formula & case & theory & remark & difference in gas-referenced transition-state energy between the covered and clean surfaces (covered − clean) [eV] \\
\hline
CH3CH2I* → CH3CHI* + H* on Ru(0001) at a TMM precoverage of 2.9 nm⁻² & 1.02 nm² cell, tmm: trimethylenemethane & RPBE//rev-vdW-DF2 & it binds differently on the clean surface; the clean surface's value is doubtful; further bonds break past the saddle & 3.12 \\